Calculated properties

When an atomically thin sheet of Sb3GaSe4Te2 is calculated with DFT-r2SCAN (remark: doubtful), the electron affinity is 4.64 eV. We ran DFT-r2SCAN on Co_Au in AuLiO2 (C2/c, No. 15) (doped with 25% cobalt) and found that its calculated widest gap near the Fermi level is 1.265 eV and its calculated gap between filled and empty levels is 1.265 eV. We ran r2SCAN+D3(BJ) on A-type Lu2O3(0001) (thickness t = 17.3 Å) (remark: doubtful: it includes the strain energy of another functional's geometry) and found that its surface energy is 1.23 J/m². When ordered Mg0.5Zn0.5Se(11-20) (P3m1, No. 156) (thickness t = 8.2 Å) is calculated with PBE0@PBE, the ionization potential is 7.11 eV.